Computed values

crystal  symmetry  system  method  remark  result
ordered SnS1.5Te0.5  P3m1  -  BEEF-vdW  doubtful: it relaxed to a cell whose proportions differ from the given one's by over 8%  DOS within ~0.2 eV of EF 0.283 states/eV per atom
ZrN  P-62m  +1.2% biaxial strain in the (0001) plane  r2SCAN-L  -  DOS within ~0.2 eV of EF 0.698 states/eV per atom; energy relative to the unstrained structure 4.767 meV per atom; half-trace of the in-plane stress tensor (compression negative) 5.176 GPa